First-principles data

CdCu2GeS2Se2 (Fmm2) / HSE / volume 21.7 Å³/atom
BiSb5Te9 (P3m1), neutral Vac_Te (site 9 of 9), 45-atom supercell, referenced to the pure elements / optB88-vdW (remark: doubtful: it includes the strain energy of another functional's geometry) / formation energy 1.63 eV
ordered Cd0.25Zn0.75S0.75Se0.25 (Cm), (0 1 0) slab, film 3.9 angstroms in thickness / r2SCAN+SOC (remark: doubtful: it includes the strain energy of another functional's geometry) / surface energy 0.37 J/m2
W3Nb5 (P4/mmm), (1 1 0) slab, film 11.4 angstroms in thickness / HSE / theoretical band gap 0.00 eV